Simulation summary

formula  symmetry  method  remark  magnetization M [Bohr magnetons per atom]
layered perovskite Sr<sub>2</sub>RuO<sub>4</sub>  -  revPBE  in its own antiferromagnetic order  0.00
V<sub>4</sub>O<sub>7</sub>  P-1, No. 2  RPBE  -  0.55
MnPSe<sub>3</sub>  R-3, No. 148  SCAN  in its own antiferromagnetic order  0.00
BaNd<sub>2</sub>CuO<sub>5</sub>  P4/mbm, No. 127  HSEsol  4f moments left out  0.11